1. WVS3Se (P3m1, No. 156): HSE06+D3(BJ) lowest optical phonon at the zone centre (negative if imaginary) 40.79 cm⁻¹